| crystal | symmetry | case | theory | remark | result |
|---|---|---|---|---|---|
| Cs2Pb2STe2 | C2/m | neutral Pb vacancy, 28-atom cell, from the pure elements | PET-OMat-S (machine-learned potential) | - | defect formation energy 1.13 eV |
| Sr3Hg2SnGe (strontium mercury tin germanide) | C2/c, No. 15 | - | LDA (VWN) | - | density of states within about 0.4 eV of the Fermi energy 0.606 states/eV per atom |
| WGeAs | C2/m | (100) surface, 12.0 Å film | DFT (PBEsol) | doubtful | work function 4.87 eV |
| intermetallic MoWTi4Al6 | Cm, No. 8 | - | PET-MAD-S 1.6 (machine-learned potential) | doubtful: it relaxed to a cell whose proportions differ from the given one's by over 8% | Voigt–Reuss–Hill shear modulus 62.50 GPa; E_Hill 160.9 GPa; maximum zone-centre phonon frequency ω_max of the modelled cell 372.9 cm-1; mixing energy relative to WTi2Al3 and MoTi2Al3 in the Amm2 structure -0.520 meV per atom; Hill-averaged Poisson ratio 0.287; polycrystalline longitudinal elastic wave velocity vl 6.131 km/s |
| ordered Sn0.25Ge0.625Si0.125 | Pmm2, No. 25 | Sb_Si, 1 in every 4 substituted | HSE06 hybrid DFT | - | theoretical highest occupied to lowest unoccupied eigenvalue gap 0.000 eV |
| intermetallic ZrTiSn | - | (001)-oriented film, approximately 8 Å thick, indexed in the ordered unit cell, with Ga on the outermost Sn sites | MS-B86bl | - | density of states within about 0.2 eV of the Fermi energy 0.684 states/eV per atom; spin polarisation of the electronic states near the Fermi level 6.19 %; max. atomic spin moment ms 0.740 μ_B |
| Sc2Y2As2BiSb | Pm, No. 6 | - | PET-OMat-S (machine-learned potential) | - | atomic volume 25.5 Å^3/atom |
| Mo3Cr | P4/mmm | (110) surface, 8.7 Å film | HISS | - | density of states within about 0.2 eV of the Fermi energy 0.530 states/eV per atom |
| intermetallic Pd3Au4 | Immm, No. 71 | (010) slab, film thickness 9.8 Å | EAM (force field) | - | surface formation energy 1.28 J/m² |
| AuCu4Ag2In2 | C2/m | - | r2SCAN meta-GGA | - | density ρ 10.57 g/cc; mean nearest-neighbor separation 2.657 Å; lattice parameter a 9.417 Å; b 3.540 Å; unit-cell edge length c 8.886 Å; angle β between the conventional lattice vectors a and c 108.1 degrees |
| N2S3Cl2 | P21 | sheet, 2 layers | DFT-LDA | - | hole effective mass (harmonic mean over directions) 1.933 m0 |
| Sr2IrPtSi2 (strontium iridium platinum silicide) | P-4m2, No. 115 | - | DFT (PBEsol) | - | atomic volume 23.0 Å^3/atom |